- Nb2RhTe6 (C2/m): r2SCAN+rVV10 NN Rh–Te separation 2.63 angstrom, NN Nb–Te separation 2.75 angstrom